[r2SCAN + transition-state theory] an O vacancy holding one H in amorphous In-Ga-Zn oxide (In:Ga:Zn = 2:1:2), mean over sites (remark: a learned potential made the glass; not checked against measurements; in r2SCAN it would probably ionise first at some sites): log10 of the lowest-barrier hop's rate per second (charge +1, from H on metal to a hydroxyl, at 100 °C) = -1.9
[r2SCAN + transition-state theory] F interstitial in amorphous In-Ga-O (In:Ga = 1:2), averaged across sites (remark: a learned potential made the glass; not checked against measurements; a lower hop is often missed; one hop doesn't show how mobile it is): log10 of the lowest-barrier hop's rate per second (charge -1, F moves to another place, at 100 °C) = -1.1, log10 of the lowest-barrier hop's rate per second (charge -1, F moves to another place, at 250 °C) = 2.9, log10 of the lowest-barrier hop's rate per second (charge -1, F moves to another place, at 400 °C) = 5.2
[HSE06 (relaxed in HSE06) + transition-state theory with r2SCAN prefactors] F on O's site in amorphous In-Ga-Zn oxide (In:Ga:Zn = 5:1:3), mean over sites (remark: a learned potential made the glass; not checked against measurements; a lower hop is often missed; one hop doesn't show how mobile it is): log10 of the lowest-barrier hop's rate per second (charge +1, F moves to another place, at 100 °C) = -6.5, log10 of the lowest-barrier hop's rate per second (charge +1, F moves to another place, at 250 °C) = -0.9, log10 of the lowest-barrier hop's rate per second (charge +1, F moves to another place, at 400 °C) = 2.3
[DD-PBE0 + transition-state theory with r2SCAN prefactors] an O vacancy holding two H in amorphous In-Ga-Zn oxide (In:Ga:Zn = 1:3:2), mean over sites (remark: a learned potential made the glass; not checked against measurements; leaves out hops that are too fast for the theory, which lowers the mean): log10 of the lowest-barrier hop's rate per second (charge 0, H moves among the metals, at 250 °C) = 6.2, log10 of the lowest-barrier hop's rate per second (charge 0, H moves among the metals, at 400 °C) = 7.8
[r2SCAN + transition-state theory] H at an interstitial site in amorphous In-Ga-Zn oxide (In:Ga:Zn = 5:1:6 at. ratio), averaged across sites (remark: a learned potential made the glass; not checked against measurements; leaves out hops that are too fast for the theory, which lowers the mean): log10 of the lowest-barrier hop's rate per second (charge +1, the proton moves to another O, at 400 °C) = 9.1
[HSE06 + transition-state theory with r2SCAN prefactors] interstitial H in amorphous In-Sn-Zn oxide (In:Sn:Zn = 4:1:1), mean over sites (remark: a learned potential made the glass; not checked against measurements; in r2SCAN it would probably ionise first at some sites; a larger cell would probably lower r2SCAN's barrier at some sites): log10 of the lowest-barrier hop's rate per second (charge -1, H moves among the metals, at 100 °C) = 3.4, log10 of the lowest-barrier hop's rate per second (charge -1, H moves among the metals, at 250 °C) = 6.2, log10 of the lowest-barrier hop's rate per second (charge -1, H moves among the metals, at 400 °C) = 7.8
[DD-PBE0 + transition-state theory with r2SCAN prefactors] O at an interstitial site in amorphous In-Ga-Zn oxide (In:Ga:Zn = 3:1:2 at. ratio), averaged across sites (remark: a learned potential made the glass; not checked against measurements; it may sooner change its charge at most sites; a lower hop is often missed): log10 of the lowest-barrier hop's rate per second (charge 0, the O-O bond passes to another pair of O, at 100 °C) = -5.9, log10 of the lowest-barrier hop's rate per second (charge 0, the O-O bond passes to another pair of O, at 250 °C) = -0.5, log10 of the lowest-barrier hop's rate per second (charge 0, the O-O bond passes to another pair of O, at 400 °C) = 2.6
[HSE06 + transition-state theory with r2SCAN prefactors] H-occupied O vacancy in amorphous Sn-Zn oxide with Sn:Zn = 2:1, averaged across sites (remark: a learned potential made the glass; not checked against measurements; in r2SCAN it would probably ionise first at some sites): log10 of the lowest-barrier hop's rate per second (charge +1, from H on metal to a hydroxyl, at 100 °C) = -0.4, log10 of the lowest-barrier hop's rate per second (charge +1, from H on metal to a hydroxyl, at 250 °C) = 3.5, log10 of the lowest-barrier hop's rate per second (charge +1, from H on metal to a hydroxyl, at 400 °C) = 5.7
[HSE06 + transition-state theory with r2SCAN prefactors] H interstitial in amorphous In-Ge-O (In:Ge = 5:1), averaged across sites (remark: a learned potential made the glass; not checked against measurements; leaves out hops that are too fast for the theory, which lowers the mean): log10 of the lowest-barrier hop's rate per second (charge +1, the proton moves to another O, at 400 °C) = 8.7
[HISS + transition-state theory with r2SCAN prefactors] H-occupied O vacancy in amorphous In-Mg oxide with In:Mg = 5:1, averaged across sites (remark: a learned potential made the glass; not checked against measurements): log10 of the lowest-barrier hop's rate per second (charge +1, from H on metal to a hydroxyl, at 100 °C) = -3.7, log10 of the lowest-barrier hop's rate per second (charge +1, from H on metal to a hydroxyl, at 250 °C) = 1.0, log10 of the lowest-barrier hop's rate per second (charge +1, from H on metal to a hydroxyl, at 400 °C) = 3.8
[HISS + transition-state theory with r2SCAN prefactors] H interstitial in amorphous In-Ta-O (In:Ta = 5:1), averaged across sites (remark: a learned potential made the glass; not checked against measurements): log10 of the lowest-barrier hop's rate per second (charge +1, the proton moves to another O, at 100 °C) = 5.0, log10 of the lowest-barrier hop's rate per second (charge +1, the proton moves to another O, at 250 °C) = 7.2
[HSE06 + transition-state theory with r2SCAN prefactors] H-occupied O vacancy in amorphous In-Ga oxide with In:Ga = 2:1, averaged across sites (remark: a learned potential made the glass; not checked against measurements; in r2SCAN it would probably ionise first at some sites): log10 of the lowest-barrier hop's rate per second (charge +1, from H on metal to a hydroxyl, at 100 °C) = -2.0, log10 of the lowest-barrier hop's rate per second (charge +1, from H on metal to a hydroxyl, at 250 °C) = 2.3, log10 of the lowest-barrier hop's rate per second (charge +1, from H on metal to a hydroxyl, at 400 °C) = 4.8